First-principles data

formula & symmetry & system & functional & remark & result \\
\hline
monoclinic strontium magnesium chloride (Sr₂MgCl₆) & C2/m & - & rev-vdW-DF2 & - & mean electron mass 0.46 electron masses \\
rhombohedral As₂STe₂ & R-3m & - & optB88-vdW & doubtful & hole mass (harmonic mean over directions) 0.304 m_e \\
hexagonal manganese selenide (MnSe) & P6₃/mmc & - & LDA & - & net moment 0.0 μB per atom \\
orthorhombic Cr₅Ru₃ intermetallic & Cmmm & - & rVV10 & - & net moment 0.0 μB per atom \\
cubic nickel nitride (Ni₈N) & Fm-3m & spins ferromagnetic & HSE06 & - & theoretical band gap 0.0 eV \\
trigonal Ga₂B₂As₃Sb & P3m1 & -2% biaxial strain in the (10-10) plane & TM & - & density of states within about 0.2 eV of the Fermi level 0.143 states/eV per atom \\
monoclinic CuLuSSe & C2/m & - & r2SCAN & - & density 6.877 g/cm³; mean distance to the nearest neighbour 2.436 Å; lattice constant a 14.15 Å; lattice constant b 3.885 Å; lattice constant c 6.837 Å; β of the conventional cell 116.1 ° \\
tetragonal IrNi intermetallic & I4₁/amd & - & HSE06 & - & elastic constant C13 224.4 GPa; elastic constant C33 498.9 GPa; elastic constant C44 171.2 GPa; Poisson's ratio (Hill average) 0.301; longitudinal speed of sound in a polycrystal 5.420 km/s; transverse speed of sound in a polycrystal 2.891 km/s \\
ZrAuIn & P-43m & - & PBEsol & - & energy of formation -0.3 eV per atom \\
CeSn & P63/mmc & - & r2SCAN & - & energy of formation -0.4 eV per atom \\
rhombohedral ScB₆As₇ & R3 & - & r2SCAN & - & energy of formation 0.0 eV per atom \\
tetragonal Pd₄Ba₂As₃Sb & P-4m2 & - & r2SCAN & - & energy of formation -0.8 eV per atom \\